BiNaS2 (space group I4_1/amd, #141), (001) plane strained biaxially by +2% by rVV10 => m_h* (harmonic average over directions) 0.180 m_e
LaHO2 (space group P21/m), -3% biaxial strain in the (001) plane by r2SCAN meta-GGA => cell volume per atom 12.9 Å3/atom
C (space group R-3) by non-SCC DFTB (tight binding) => ΔE vs. the cubic diamond phase 924.5 meV atom⁻¹
Sn3HfS8 (space group C2/m, #12), (100) plane strained biaxially by +1.5% by PBE+D3(BJ) => m_h* (harmonic average over directions) 0.486 m_e, total energy per atom referenced to zero strain 4.349 meV atom⁻¹, half-trace of the in-plane stress tensor (compression negative) 2.077 GPa
Ni2Fe3 (space group P4/mmm, #123), (001) plane strained biaxially by +1% by PET-OMat-S (machine-learned potential) => cell volume per atom 11.4 Å3/atom
ordered In0.5Sc0.5N (space group P3m1, #156) by PET-OMAD-S (machine-learned potential) => K_0 139 GPa
CoMnEu3C6 (space group P6_3/m, #176) by PBE+U => largest local spin magnetic moment μ_spin 6.670 μ_B
AuAlMn3O8 (space group Cm) by SevenNet-0 (machine-learned potential) (remark: doubtful: it relaxed to a cell whose proportions differ from the given one's by over 8%) => Hill-averaged shear modulus G_H 43.91 GPa, Young's modulus (Voigt–Reuss–Hill average) 113.3 GPa, Poisson's ratio (Voigt–Reuss–Hill average) 0.290, polycrystalline longitudinal sound velocity 5.149 km/s, transverse acoustic velocity v_T in polycrystalline form 2.800 km/s, Debye temperature Θ_D from the average sound velocity 408.7 K